DFT results

## VPt3S4Se4 [Pm], sheet, 1 layer
r²SCAN+D3(BJ) results
cleavage energy: 0.48 J/m²

## NiSn [P63/mmc]
LDA results
remark: doubtful: it includes the strain energy of another functional's geometry
formation energy: -0.33 eV per atom
experimental value: NiSn (phase not stated): formation enthalpy -62.7 kJ/mol (298 K)

## In2Al2PAs3 [P3m1], (11-20) surface, 4.1 Å film
PET-OMAD-S (machine-learned potential) results
surface energy: 0.53 J/m²

## In2Ga2N3As [R3m], Pb substituting for In (4-fold site), 1 in 8
LDA results
remark: doubtful: it includes the strain energy of another functional's geometry
substitution energy: 1.98 eV

## hafnium titanium nitride HfTiN$_2$ [R-3m], point defect Hf$_{\mathrm{Ti}}^{0}$, 28-atom host supercell, chemical potentials taken from the elemental phases
HSE results
remark: doubtful: it includes the strain energy of another functional's geometry
formation energy: 0.04 eV

## Fe$_4$Pt intermetallic [I4/m], point defect Co$_{\mathrm{Pt}}$, substitution level 1/5
BEEF-vdW results
remark: doubtful: it includes the strain energy of another functional's geometry
substitution energy: 0.28 eV

## FeCoPt [I4mm]
MACE-MPA-0 (machine-learned potential) results
remark: without LO-TO splitting
highest zone-center phonon frequency: 210 cm⁻¹

## strontium lead fluoride SrPb$_2$F$_6$ [Immm], (001) surface, 18.6 Å thin film
r²SCAN+rVV10+SOC results
ionization potential: 6.50 eV

## Nb14WPt [Cmmm], neutral Nb vacancy (site 2 of 6), 32-atom cell
N12 results
density of states within about 0.4 eV of the Fermi level: 1.062 states/eV per atom

## PtPd$_3$Bi$_8$ intermetallic [R-3]
HISS results
calculated band gap: 0.00 eV

## Au$_2$GeO$_3$ [Cc]
PBEsol+D3(BJ) results
calculated band gap: 0.44 eV

## cadmium zinc sulfide Cd$_4$ZnS$_5$ [I-4]
PBEsol+D3(BJ) results
remark: doubtful: it includes the strain energy of another functional's geometry
formation energy: -0.71 eV per atom